DFT results

| formula | system | functional | remark | result |
|---|---|---|---|---|
| gaseous (tert-butylimido)tris(diethylamido)niobium (Nb(NtBu)(NEt2)3) | Nb atom (bonded to 4 N), isolated gas-phase molecule | RPBE ΔSCF on r2SCAN+rVV10 geometries | its lab check passed, but lacked some of these elements; its calibration, in a metal, may not carry over; less sure for a transition metal in a compound | Nb 3d5/2 core ionization energy (vacuum-level reference, calibrated using one measured peak) 209.39 eV |
| clean RuAl(110) | Nb atom (bonded to 5 Cl, and to Al of the surface) of intact adsorbed NbCl5, adsorbed at an areal density of 1.00/nm² | RPBE ΔSCF on r2SCAN+rVV10 geometries | its lab check passed, but had no case like this; its calibration, in a metal, may not carry over; at best metastable, as a reacted form is lower; less sure for a transition metal in a compound | BE(Nb 3d5/2) relative to the Fermi edge with single-line experimental calibration 204.51 eV |